{"compound": "BiOI (bismuth oxyiodide)", "space_group": "I4/mmm", "method": "DD-r²SCANH with spin-orbit coupling", "computed band gap [eV]": 2.4, "experiment": "BiOI (P4/nmm): band gap = 1.8 eV"}
{"compound": "cadmium vanadium oxide (CdV₂O₄)", "space_group": "I4₁/a", "method": "HSE06", "computed band gap [eV]": 2.8}
{"compound": "KPt₄Ga₂ intermetallic", "space_group": "I4/mcm", "method": "HSE06", "computed band gap [eV]": 0.0}
{"compound": "NaGeH3", "space_group": "Pnma", "method": "HSE06", "computed band gap [eV]": 2.9}
{"compound": "Li₂ZrBr₄Cl₂", "space_group": "Fddd", "method": "r2SCAN", "computed band gap [eV]": 3.1}
{"compound": "Rb₂Ac₃AsS₄", "space_group": "R3̄m", "method": "HSE06", "computed band gap [eV]": 1.9}
{"compound": "sodium calcium antimonide (Na₂CaSb₂)", "space_group": "P4₂/mnm", "method": "PBE", "computed band gap [eV]": 0.0}
{"compound": "Li4NbO2F3", "space_group": "P63/mmc", "method": "HSE06", "computed band gap [eV]": 2.8}
{"compound": "NaOH (sodium hydroxide)", "space_group": "R3m", "method": "r²SCAN+rVV10", "computed band gap [eV]": 4.3}
{"compound": "BaNi(CO3)2", "space_group": "R-3c", "method": "r2SCAN", "computed band gap [eV]": 3.0}
{"compound": "cobalt hydride (Co₃H)", "space_group": "P3̄m1", "method": "r2SCAN", "computed band gap [eV]": 0.0}
{"compound": "defect chalcopyrite zinc aluminum telluride", "system": "start: r²SCAN", "method": "GW (G0W0 from r²SCAN)", "computed band gap [eV]": 3.0}